Computed values

- LiN3 [R-3m], +2.25% shear strain between [0001] and [1-100]: DFT (PBEsol) min. optical phonon freq. at Γ (imag. as negative) 107.3 1/cm, mean high-frequency relative permittivity 2.835, zero-frequency electronic refractive index (directional average) 1.684
- Cs1 Hg1 K1 Pb1 [Ama2, no. 40]: DFT (PBEsol) min. optical phonon freq. at Γ (imag. as negative) 29.28 1/cm